Calculated properties

CsDyMo2O8(1 0 1) surface (P2/c), top layer O, then O and 2 O
functional: r2SCAN
surface energy: 0.41 J m-2